Relaxed structures from a DFT study of an In vacancy near the interface of Al2O3 on cation-terminated In0.5Ga0.5As(001)

They can include metastable forms and reference structures, such as a clean host or a free molecule. Learned potentials proposed many of the starting structures, and made any amorphous part.

A periodic cell (Al58As48Ga28H2In27O98, charge -1), relaxed in r2SCAN:
261
Lattice="11.849 0 0 0 11.7451 0 0.4268 0.5867 31.418" pbc="T T T"
In 6.553 5.64 0.04
In 0.523 0.106 0.101
Ga 9.115 3.113 0.099
O 7.924 10.584 0.145
Ga 2.701 3.324 0.263
In 11.455 6.583 0.287
In 6.177 0.044 0.483
Ga 2.97 9.159 0.889
Ga 9.005 9.253 0.874
As 4.43 4.74 1.545
As 7.701 1.788 1.688
As 10.297 4.677 1.681
As 1.601 7.449 1.84
As 7.57 7.454 1.794
As 1.74 1.681 1.855
As 10.607 10.74 1.891
As 4.499 10.6 2.056
In 5.984 3.268 3.107
Ga 9.091 0.318 3.247
In 0.101 3.211 3.187
Ga 3.167 6.085 3.234
Ga 8.931 6.042 3.278
In 0.144 9.089 3.344
Ga 3.083 0.354 3.41
In 6.071 8.946 3.386
As 4.536 1.791 4.749
As 10.375 1.762 4.746
As 7.575 4.603 4.741
As 1.746 4.658 4.685
As 10.359 7.542 4.695
As 7.752 10.505 4.717
As 4.409 7.554 4.824
As 1.763 10.543 4.791
In 6.118 0.234 6.174
In 0.149 0.281 6.219
Ga 3.117 3.232 6.186
Ga 8.985 3.157 6.201
In 0.116 6.113 6.196
Ga 9.057 8.982 6.243
In 6.104 6.133 6.302
Ga 3.107 9.118 6.257
As 1.752 1.766 7.646
As 10.381 4.582 7.603
As 7.684 1.663 7.703
As 4.411 4.693 7.693
As 1.66 7.701 7.702
As 10.514 10.436 7.744
As 4.531 10.527 7.681
As 7.776 7.543 7.783
Ga 3.095 0.265 9.063
In 6.016 3.167 9.137
Ga 9.051 0.194 9.22
In 0.166 3.237 9.15
Ga 2.991 6.11 9.197
As 11.943 8.942 9.21
In 6.111 9.033 9.178
Ga 9.324 6.09 9.282
As 1.61 10.495 10.428
As 7.622 4.687 10.532
As 4.367 1.736 10.59
As 10.359 1.766 10.597
As 4.419 7.584 10.581
As 1.438 4.931 10.677
As 7.75 10.422 10.681
In 10.918 6.825 11.479
Ga 2.919 3.346 11.94
In 6.065 0.262 12.015
Ga 8.955 3.274 12.047
Ga 2.896 8.955 11.985
In 6.057 6.141 12.067
In 11.884 11.966 12.052
Ga 9.213 8.921 12.183
As 1.388 7.51 13.312
As 4.308 10.517 13.292
As 1.619 1.837 13.412
As 10.347 4.839 13.383
As 7.586 1.83 13.485
As 4.358 4.69 13.451
As 7.608 7.614 13.615
As 10.296 10.574 13.614
Ga 3.032 0.306 14.713
Ga 2.92 6.187 14.797
Ga 8.96 0.394 14.939
In 5.912 9.183 14.865
In 5.907 3.225 14.972
In 11.895 3.352 14.951
Ga 8.961 6.047 15.037
In 11.847 8.978 15.01
As 1.583 10.73 16.188
As 4.468 1.488 16.304
As 4.413 7.585 16.309
As 7.431 10.784 16.293
As 1.747 4.747 16.431
As 10.351 1.745 16.46
As 7.573 4.559 16.518
As 10.352 7.454 16.639
Ga 2.87 9.086 17.386
Ga 8.734 9.116 17.468
Ga 3.054 2.947 17.587
In 6.341 6.487 17.746
In 0.382 0.558 17.949
Ga 8.833 2.903 18.002
O 1.513 8.017 18.148
In 6.082 0.415 18.25
In 0.443 6.213 18.249
O 7.344 8.181 18.366
O 1.62 2.156 18.561
O 7.86 1.519 18.912
O 4.33 3.346 18.92
H 9.566 3.791 19.047
O 2.816 10.034 19.085
O 8.752 10.162 19.108
O 3.394 6.04 19.496
O 4.349 0.713 19.59
Al 1.366 8.994 19.584
O 0.735 4.654 19.736
Al 7.22 9.305 19.741
O 5.728 10.252 19.684
Al 4.599 4.851 19.761
O 6.085 5.849 19.769
O 11.526 9.369 19.857
O 11.652 11.798 19.89
Al 1.168 2.988 20.045
Al 10.202 10.653 20.098
Al 4.051 10.797 20.13
Al 4.391 2.263 20.55
O 11.802 6.989 20.469
Al 8.04 1.489 20.728
O 11.496 2.521 20.821
O 6.298 2.219 20.888
O 2.289 8.332 20.948
Al 3.125 6.826 20.98
O 9.603 0.506 21.101
O 2.616 2.948 21.07
Al 0.483 5.538 21.222
O 7.225 8.219 21.186
Al 6.225 6.722 21.336
Al 11.031 8.366 21.34
O 4.777 4.04 21.354
O 9.611 9.57 21.412
O 8.595 3.107 21.501
Al 11.46 0.844 21.58
O 3.216 10.634 21.797
Al 10.326 3.299 21.943
Al 6.739 3.702 21.894
O 7.376 11.942 21.91
O 2.15 5.673 21.976
O 4.579 6.941 21.977
O 4.329 1.224 22.16
O 10.991 4.927 22.22
O 6.959 5.453 22.346
O 1.274 0.935 22.371
Al 3.098 4.092 22.417
O 9.923 7.413 22.475
Al 8.517 8.569 22.487
O 0.368 9.057 22.532
Al 2.186 9.258 22.468
Al 6.012 1.105 22.589
Al 9.019 11.495 22.784
Al 2.903 12.126 22.803
O 10.905 11.455 23.005
O 11.038 2.357 23.269
O 6.551 2.709 23.347
Al 10.314 6.04 23.48
O 1.641 3.752 23.601
O 2.914 8.108 23.635
O 4.191 4.758 23.684
O 8.582 9.976 23.668
Al 1.054 2.071 23.774
Al 3.843 6.568 23.786
O 7.636 7.697 23.833
Al 11.838 10.239 23.814
O 8.877 1.162 23.943
Al 7.306 5.995 24.034
O 1.819 10.337 24.076
O 8.986 5.184 24.239
O 6.2 0.469 24.367
O 2.827 1.288 24.352
O 11.785 6.365 24.44
Al 7.37 1.781 24.579
Al 1.215 5.108 24.722
O 5.311 6.817 24.726
Al 10.34 1.686 24.902
Al 8.21 8.948 25.093
Al 2.431 8.984 25.099
O 12.122 1.444 25.227
Al 5.066 4.655 25.233
O 6.827 4.793 25.242
O 2.662 5.941 25.247
O 11.052 9.564 25.236
O 6.387 9.552 25.394
O 9.507 7.572 25.559
Al 8.562 4.146 25.714
Al 11.434 7.772 25.705
O 10.266 3.36 25.804
Al 6.117 11.238 25.849
Al 3.729 1.461 25.872
Al 5.43 8.163 25.887
O 7.862 2.519 26.046
O 4.655 3.03 25.961
O 1.275 8.317 26.222
O 3.76 8.751 26.221
O 9.783 0.503 26.283
O 1.066 4.3 26.307
O 4.612 11.808 26.538
O 8.624 9.705 26.694
Al 10.318 10.509 26.698
Al 0.781 1.04 26.829
O 4.561 5.362 26.901
Al 2.652 5.102 27.011
O 2.433 1.482 27.12
Al 11.457 3.656 27.1
O 11.17 6.562 27.056
Al 9.405 6.653 27.058
O 6.595 7.477 27.085
O 12.135 11.169 27.067
O 6.988 12.05 27.214
O 8.734 5.053 27.257
Al 8.492 1.294 27.377
Al 2.639 8.09 27.603
Al 4.886 3.663 27.735
O 11.593 2.053 27.874
O 1.953 6.447 27.981
Al 7.658 8.846 28.034
Al 5.623 6.336 28.133
O 3.132 3.804 28.205
O 10.856 9.445 28.213
O 4.196 7.557 28.425
O 6.08 9.713 28.444
Al 5.46 12.1 28.364
O 4.95 2.089 28.469
O 8.754 2.677 28.529
O 6.278 4.626 28.488
Al 12.143 6.199 28.45
O 8.89 7.467 28.47
Al 0.411 10.391 28.614
Al 8.019 4.234 28.73
O 11.788 4.486 28.694
O 2.005 9.515 28.704
Al 3.118 1.945 28.756
O 9.292 12.068 28.841
O 3.751 11.894 29.15
Al 10.665 1.351 29.253
Al 5.23 8.564 29.441
Al 10.02 8.469 29.465
O 8.472 9.513 29.512
O 11.473 7.179 29.685
O 11.827 11.734 29.739
O 6.223 7.117 29.755
Al 3.066 10.469 29.785
Al 8.126 11.17 29.804
O 6.561 12.023 29.848
O 1.757 2.12 29.922
Al 0.677 3.529 30.031
O 8.351 4.75 30.449
O 10.931 2.654 30.565
O 4.224 9.377 30.603
H 4.155 3.27 30.694
O 1.523 4.648 31.076
O 10.466 8.78 31.191
O 2.203 10.781 31.283

A periodic cell (Al58As48Ga28H2In27O98, net moment 1 μB), relaxed in r2SCAN:
261
Lattice="11.849 0 0 0 11.7451 0 0.4268 0.5867 31.418" pbc="T T T"
In 6.539 5.649 0.039
In 0.471 0.134 0.077
Ga 9.107 3.145 0.116
O 7.887 10.6 0.141
Ga 2.662 3.335 0.27
In 11.44 6.604 0.288
In 6.145 0.068 0.471
Ga 2.926 9.188 0.878
Ga 8.984 9.286 0.868
As 4.385 4.766 1.55
As 7.663 1.82 1.681
As 10.272 4.717 1.697
As 1.556 7.487 1.847
As 7.543 7.485 1.789
As 1.676 1.709 1.871
As 10.567 10.789 1.904
As 4.436 10.652 2.039
In 5.938 3.287 3.098
In 0.057 3.252 3.213
Ga 3.1 6.105 3.231
Ga 9.048 0.382 3.253
Ga 8.909 6.092 3.284
In 6.009 8.986 3.336
Ga 3.01 0.375 3.427
In 0.101 9.13 3.354
As 4.469 1.833 4.742
As 7.545 4.633 4.718
As 1.684 4.709 4.73
As 10.321 7.591 4.72
As 7.672 10.559 4.66
As 10.338 1.814 4.785
As 4.332 7.605 4.779
As 1.713 10.557 4.828
In 6.065 0.28 6.146
Ga 3.033 3.233 6.208
Ga 8.961 3.25 6.229
In 5.989 6.143 6.197
Ga 8.987 9.081 6.202
In 11.9 0.244 6.276
In 0.126 6.263 6.284
Ga 3.037 9.11 6.313
As 7.602 7.609 7.633
As 4.474 10.59 7.648
As 1.706 1.733 7.662
As 7.628 1.733 7.662
As 4.385 4.7 7.666
As 10.344 4.719 7.658
As 10.364 10.436 7.752
As 1.634 7.799 7.865
Ga 8.986 0.226 9.139
In 6.006 3.215 9.132
In 11.939 3.216 9.104
In 6.018 9.079 9.119
Ga 3.015 0.199 9.154
Ga 3.035 6.194 9.152
Ga 9.042 6.237 9.159
As 1.532 10.274 10.218
As 10.505 7.849 10.291
As 7.653 4.693 10.542
As 4.397 1.732 10.559
As 10.37 1.701 10.567
As 1.657 4.723 10.572
As 4.465 7.572 10.601
As 7.61 10.53 10.598
In 11.868 6.285 11.945
Ga 9.032 8.972 11.938
Ga 2.952 9.087 11.868
In 11.974 11.837 11.913
In 6.038 0.311 12.038
Ga 3.018 3.221 11.99
Ga 9.017 3.23 12.009
In 6.077 6.115 12.09
As 4.372 10.496 13.317
As 1.637 1.735 13.383
As 10.326 10.452 13.443
As 7.651 1.81 13.475
As 4.413 4.636 13.476
As 10.389 4.692 13.478
As 1.67 7.649 13.489
As 7.689 7.58 13.549
Ga 3.067 12.006 14.722
In 5.991 9.131 14.843
Ga 9.021 0.279 14.854
Ga 3.042 6.124 14.894
In 5.979 3.184 15.003
In 11.942 3.201 15.011
Ga 9.032 6.058 15.044
In 11.821 8.982 15.028
As 1.608 10.696 16.192
As 4.497 1.459 16.311
As 4.501 7.561 16.344
As 7.47 10.759 16.262
As 1.769 4.69 16.439
As 10.383 1.59 16.451
As 7.655 4.539 16.513
As 10.391 7.437 16.661
Ga 2.908 9.052 17.391
Ga 8.764 9.114 17.475
Ga 3.081 2.911 17.61
In 6.419 6.449 17.774
In 0.433 0.493 17.995
Ga 8.888 2.812 17.978
O 1.542 7.992 18.141
In 6.096 0.389 18.264
In 0.499 6.181 18.274
O 7.388 8.166 18.373
O 1.634 2.129 18.57
O 7.865 1.491 18.91
O 4.35 3.335 18.926
H 9.671 3.682 18.996
O 2.834 10.016 19.075
O 8.767 10.169 19.099
O 3.394 6.028 19.497
O 4.352 0.705 19.589
Al 1.375 8.978 19.576
O 0.752 4.633 19.746
Al 7.244 9.301 19.743
O 5.75 10.257 19.656
Al 4.602 4.842 19.77
O 6.093 5.836 19.775
O 11.53 9.349 19.83
O 11.675 11.779 19.928
Al 1.179 2.963 20.057
Al 10.214 10.648 20.109
Al 4.06 10.79 20.13
O 11.817 6.97 20.459
Al 4.402 2.251 20.563
Al 8.042 1.481 20.734
O 11.499 2.511 20.816
O 6.304 2.21 20.886
O 2.293 8.323 20.942
Al 3.13 6.817 20.983
O 9.605 0.498 21.104
O 2.628 2.937 21.077
Al 0.491 5.523 21.232
O 7.226 8.217 21.183
Al 6.231 6.719 21.345
Al 11.037 8.349 21.328
O 4.785 4.032 21.36
O 9.617 9.548 21.397
O 8.6 3.103 21.489
Al 11.458 0.847 21.612
O 3.222 10.624 21.789
Al 10.328 3.292 21.938
Al 6.741 3.696 21.897
O 7.376 11.934 21.914
O 2.156 5.665 21.979
O 4.584 6.936 21.976
O 4.336 1.207 22.164
O 10.995 4.917 22.222
O 6.962 5.447 22.348
O 1.28 0.928 22.379
Al 3.102 4.084 22.427
O 9.928 7.4 22.466
Al 8.525 8.562 22.486
O 0.368 9.055 22.519
Al 2.186 9.253 22.462
Al 6.017 1.096 22.603
Al 9.012 11.501 22.798
Al 2.905 12.112 22.811
O 10.896 11.447 23.015
O 11.042 2.332 23.252
O 6.554 2.704 23.349
Al 10.316 6.034 23.481
O 1.64 3.75 23.604
O 2.912 8.104 23.63
O 4.193 4.757 23.688
O 8.583 9.971 23.662
Al 1.068 2.064 23.785
Al 3.841 6.565 23.79
O 7.634 7.695 23.826
Al 11.836 10.23 23.811
O 8.868 1.172 23.948
Al 7.307 5.993 24.035
O 1.822 10.336 24.063
O 8.985 5.181 24.235
O 6.2 0.468 24.375
O 2.829 1.289 24.354
O 11.785 6.363 24.44
Al 7.362 1.786 24.596
Al 1.216 5.108 24.727
O 5.309 6.813 24.732
Al 10.342 1.685 24.899
Al 8.203 8.947 25.092
Al 2.431 8.983 25.094
O 12.121 1.45 25.232
Al 5.065 4.665 25.242
O 6.829 4.793 25.244
O 11.049 9.562 25.236
O 2.664 5.941 25.251
O 6.38 9.551 25.393
O 9.498 7.57 25.556
Al 8.564 4.148 25.711
Al 11.43 7.773 25.704
O 10.264 3.362 25.787
Al 3.718 1.47 25.881
Al 5.423 8.162 25.892
Al 6.103 11.234 25.854
O 4.651 3.038 25.967
O 7.856 2.525 26.067
O 1.272 8.32 26.214
O 3.755 8.759 26.219
O 9.775 0.503 26.276
O 1.062 4.308 26.312
O 4.598 11.813 26.542
O 8.616 9.705 26.694
Al 10.311 10.51 26.7
Al 0.765 1.053 26.842
O 4.56 5.369 26.912
Al 2.646 5.113 27.021
O 2.419 1.498 27.126
Al 11.445 3.671 27.094
O 11.164 6.574 27.057
Al 9.399 6.657 27.06
O 6.59 7.479 27.09
O 12.12 11.179 27.07
O 6.971 12.055 27.212
O 8.748 5.046 27.259
Al 8.484 1.28 27.369
Al 2.624 8.105 27.604
Al 4.884 3.671 27.739
O 11.576 2.074 27.875
O 1.942 6.46 27.986
Al 7.648 8.845 28.036
Al 5.62 6.34 28.139
O 3.129 3.818 28.215
O 10.839 9.457 28.222
O 4.185 7.57 28.422
Al 5.437 12.112 28.36
O 4.938 2.1 28.476
O 8.829 2.67 28.542
O 6.294 4.62 28.484
Al 12.132 6.214 28.456
O 8.881 7.468 28.471
O 6.074 9.717 28.451
Al 12.228 10.424 28.63
Al 8.039 4.225 28.729
O 11.771 4.502 28.692
O 1.977 9.533 28.703
Al 3.103 1.962 28.762
O 9.253 12.055 28.827
O 3.73 11.909 29.15
Al 10.573 1.421 29.232
Al 5.209 8.575 29.445
Al 10.005 8.478 29.47
O 8.452 9.507 29.525
O 11.452 7.188 29.692
O 11.766 11.782 29.732
O 6.201 7.121 29.762
Al 3.039 10.486 29.777
Al 8.089 11.164 29.797
O 6.533 12.035 29.843
O 1.744 2.144 29.933
Al 0.654 3.547 30.029
O 8.343 4.755 30.449
O 10.906 2.687 30.579
O 4.195 9.394 30.602
H 4.136 3.279 30.723
O 1.493 4.669 31.08
O 10.453 8.802 31.2
O 2.159 10.805 31.267

A periodic cell (Al58As48Ga28H2In27O98, charge +1), relaxed in r2SCAN:
261
Lattice="11.849 0 0 0 11.7451 0 0.4268 0.5867 31.418" pbc="T T T"
In 6.569 5.631 0.023
In 0.482 0.131 0.058
Ga 9.13 3.138 0.114
O 7.871 10.583 0.131
Ga 2.68 3.282 0.23
In 11.468 6.611 0.274
In 6.15 0.07 0.456
Ga 8.985 9.279 0.844
Ga 2.937 9.171 0.872
As 4.436 4.702 1.492
As 7.678 1.81 1.673
As 10.309 4.713 1.686
As 1.581 7.463 1.844
As 7.589 7.465 1.793
As 1.697 1.684 1.86
As 10.541 10.815 1.861
As 4.464 10.628 2.028
In 5.973 3.268 3.091
Ga 3.179 6.034 3.148
Ga 9.045 0.387 3.248
In 0.099 3.26 3.191
Ga 8.973 6.084 3.287
In 6.058 8.982 3.316
In 0.069 9.148 3.261
Ga 3.041 0.348 3.4
As 4.496 1.797 4.733
As 7.583 4.634 4.709
As 1.743 4.716 4.687
As 4.366 7.557 4.694
As 10.416 7.585 4.738
As 7.699 10.549 4.689
As 10.358 1.829 4.761
As 1.693 10.525 4.763
Ga 3.04 3.206 6.133
In 6.036 6.168 6.144
Ga 2.728 8.754 6.136
In 5.991 0.179 6.164
In 0.088 0.264 6.177
Ga 9.052 3.322 6.209
In 0.643 6.683 6.2
Ga 9.039 9.052 6.156
As 10.557 4.92 7.492
As 4.258 10.383 7.536
As 7.653 1.716 7.605
As 1.68 1.759 7.623
As 4.443 4.655 7.608
As 7.615 7.649 7.623
As 10.381 10.512 7.76
Ga 3.001 0.188 8.999
In 11.879 3.254 9.007
Ga 9.067 6.185 8.994
As 11.892 8.975 9.011
In 5.972 9.114 9.044
In 6.054 3.159 9.102
Ga 8.956 0.297 9.161
Ga 3.325 5.825 9.38
As 4.352 1.701 10.512
As 7.655 4.749 10.502
As 10.36 7.744 10.537
As 1.475 10.468 10.455
As 10.332 1.793 10.561
As 1.603 4.667 10.587
As 4.414 7.613 10.569
As 7.551 10.568 10.563
Ga 2.899 9.017 11.948
In 6.002 0.338 12.031
In 11.862 0.274 12.048
Ga 3.023 3.189 12
Ga 8.967 3.279 12.002
Ga 8.919 9.13 12.033
In 6.066 6.144 12.072
In 11.932 6.225 12.073
As 4.32 10.516 13.299
As 1.621 1.803 13.46
As 7.606 1.848 13.473
As 4.404 4.656 13.459
As 10.342 4.701 13.515
As 10.28 10.525 13.515
As 7.647 7.626 13.556
As 1.643 7.661 13.583
Ga 3.046 0.279 14.743
Ga 8.956 0.337 14.897
Ga 3.055 6.121 14.933
In 5.943 9.171 14.858
In 5.952 3.212 15.016
In 11.913 3.252 15.081
Ga 9.005 6.103 15.068
In 11.775 9.027 15.088
As 1.591 10.723 16.212
As 4.485 1.472 16.318
As 7.426 10.787 16.287
As 4.492 7.581 16.362
As 10.355 1.619 16.483
As 7.633 4.571 16.517
As 1.763 4.718 16.478
As 10.365 7.459 16.688
Ga 2.896 9.072 17.402
Ga 8.74 9.143 17.486
Ga 3.069 2.915 17.624
In 6.41 6.47 17.796
In 0.411 0.51 18.02
Ga 8.87 2.844 18.007
O 1.521 8.026 18.14
In 6.083 0.409 18.294
In 0.516 6.202 18.324
O 7.369 8.193 18.382
O 1.617 2.141 18.574
O 7.859 1.509 18.917
O 4.343 3.346 18.925
H 9.632 3.744 19.013
O 2.829 10.035 19.077
O 8.756 10.193 19.103
O 3.374 6.036 19.498
O 4.335 0.719 19.586
Al 1.367 9.005 19.586
O 5.744 10.279 19.668
O 0.744 4.634 19.761
Al 4.586 4.851 19.777
O 6.076 5.848 19.78
Al 7.236 9.32 19.764
O 11.517 9.353 19.829
O 11.672 11.782 19.944
Al 1.168 2.965 20.072
Al 10.205 10.657 20.122
Al 4.053 10.804 20.143
O 11.81 6.968 20.457
Al 4.395 2.259 20.574
Al 8.034 1.484 20.747
O 11.482 2.515 20.814
O 6.296 2.213 20.887
O 2.285 8.33 20.939
Al 3.119 6.823 20.991
O 9.596 0.499 21.111
O 2.622 2.939 21.081
O 7.215 8.222 21.189
Al 0.482 5.524 21.25
Al 11.027 8.352 21.329
O 4.774 4.035 21.361
Al 6.222 6.724 21.356
O 9.603 9.544 21.392
O 8.59 3.106 21.495
Al 11.445 0.861 21.638
O 3.214 10.624 21.791
Al 10.318 3.297 21.945
Al 6.734 3.696 21.904
O 7.367 11.932 21.914
O 2.148 5.669 21.985
O 4.574 6.937 21.978
O 4.329 1.2 22.163
O 10.985 4.919 22.233
O 1.276 0.931 22.382
Al 3.094 4.087 22.434
O 6.953 5.447 22.35
O 9.925 7.401 22.466
Al 8.519 8.559 22.491
O 0.362 9.058 22.514
Al 2.181 9.252 22.467
Al 6.008 1.09 22.612
Al 9.002 11.5 22.808
Al 2.898 12.108 22.817
O 10.886 11.442 23.022
O 11.037 2.315 23.241
O 6.544 2.7 23.353
Al 10.307 6.041 23.494
O 1.632 3.751 23.604
O 2.908 8.102 23.632
O 4.189 4.754 23.69
O 8.579 9.968 23.665
Al 1.073 2.062 23.792
Al 3.835 6.563 23.802
O 7.633 7.69 23.827
Al 11.831 10.227 23.814
O 8.858 1.174 23.95
Al 7.298 5.99 24.041
O 1.819 10.335 24.063
O 8.977 5.177 24.235
O 6.193 0.464 24.376
O 2.827 1.29 24.355
O 11.787 6.365 24.439
Al 7.351 1.785 24.605
Al 1.214 5.109 24.731
O 5.313 6.807 24.731
Al 10.339 1.677 24.899
Al 8.204 8.94 25.095
Al 2.432 8.984 25.099
O 12.118 1.449 25.232
Al 5.065 4.654 25.242
O 6.827 4.783 25.246
O 11.048 9.555 25.236
O 2.665 5.94 25.254
O 6.382 9.542 25.393
O 9.501 7.559 25.55
Al 8.564 4.141 25.709
Al 11.435 7.771 25.706
O 10.265 3.356 25.779
Al 3.72 1.462 25.883
Al 5.426 8.155 25.895
Al 6.101 11.223 25.851
O 4.652 3.028 25.965
O 7.854 2.52 26.075
O 1.275 8.317 26.218
O 3.758 8.753 26.22
O 9.775 0.494 26.272
O 1.065 4.303 26.312
O 4.597 11.801 26.541
O 8.62 9.694 26.697
Al 10.313 10.502 26.701
Al 0.766 1.047 26.842
O 4.565 5.359 26.912
Al 2.651 5.104 27.025
O 2.421 1.49 27.125
Al 11.446 3.664 27.09
Al 9.404 6.646 27.055
O 11.169 6.566 27.053
O 6.596 7.47 27.09
O 12.122 11.173 27.066
O 6.971 12.044 27.206
O 8.755 5.034 27.257
Al 8.485 1.267 27.366
Al 2.629 8.098 27.605
Al 4.89 3.662 27.738
O 11.578 2.068 27.874
O 1.948 6.452 27.987
Al 7.656 8.83 28.037
Al 5.628 6.33 28.138
O 3.135 3.809 28.217
O 10.845 9.447 28.217
Al 12.137 6.205 28.45
O 4.194 7.562 28.421
Al 5.437 12.1 28.353
O 4.943 2.088 28.466
O 8.847 2.655 28.545
O 6.303 4.609 28.486
O 8.889 7.455 28.47
O 6.086 9.712 28.456
Al 12.232 10.417 28.626
Al 8.051 4.211 28.726
O 11.774 4.494 28.689
O 1.98 9.525 28.705
Al 3.11 1.951 28.758
O 9.252 12.037 28.821
Al 10.563 1.419 29.224
O 3.734 11.901 29.15
Al 5.218 8.567 29.444
Al 10.015 8.467 29.465
O 8.46 9.489 29.529
O 11.457 7.176 29.688
O 11.766 11.775 29.726
O 6.212 7.114 29.762
Al 3.043 10.477 29.777
Al 8.083 11.147 29.784
O 6.535 12.033 29.835
O 1.748 2.131 29.928
Al 0.661 3.536 30.018
O 8.365 4.742 30.445
O 10.916 2.678 30.579
O 4.202 9.385 30.599
H 4.149 3.205 30.694
O 1.516 4.643 31.074
O 10.476 8.805 31.192
O 2.168 10.796 31.273
